First-principles data

Q: What does r²SCAN give for ZrRuSi (P$\bar{6}$2m)?
A: The product of resistivity and electron mean free path along the least favourable axis is 42.5 ×10⁻¹⁶ Ω m².

Task: estimate the r²SCAN result for Mn$_{3}$Fe (Immm).
Answer: product of resistivity and electron mean free path along the least favourable axis 20.1 ×10⁻¹⁶ Ω m²